DFT results

crystal; space group; system; functional; surface energy [J/m2]
RbK2Pt8; P63/mmc; (0001) surface; DFT-r2SCAN; 0.9